η-Mn3N2 (I4/mmm) (ferromagnetic order) was studied in r²SCAN, where its a equals 2.938 angstrom, its lattice constant c equals 12.07 angstrom, its density ρ equals 6.148 g/cm³ and its average nearest-neighbor distance equals 1.998 angstrom. When Mn3N2 (tetragonal, I4/mmm) is measured, a = 2.974, c = 12.126 Å.